r2SCAN+U predicts that MgZn₄Co₆O₁₆ (Cm) has a valence band effective density of states Nv at 300 K of 5.2e+20 cm^-3, a VB1–VB2 splitting in the spin channel of the VBM of 0.09 eV and a splitting between the highest spin-up and highest spin-down valence states of 0.05 eV.
r²SCAN predicts that TiTaAlC (P63mc) has a C11 of 363 GPa, a C12 of 86.6 GPa, a C13 of 100 GPa, a C33 of 306 GPa and a C44 of 143 GPa.